r2SCAN gives Nb2Au12ZnNi (I4/mmm) a formation enthalpy of 0.1 eV/atom.

r2SCAN+SOC predicts that CaTi$_2$Ga$_4$ (I4/mmm, #139) has a cell volume per atom of 18 Å3/atom.

r2SCAN predicts that CsAlH$_2$ (Cmcm, #63) has a formation enthalpy of -0.3 eV/atom.

r2SCAN gives selenium substituting for sulfur in HfZrCS (P$\bar{3}$m1, #164) (1 in every 8 substituted) a substitutional energy of 0.8 eV.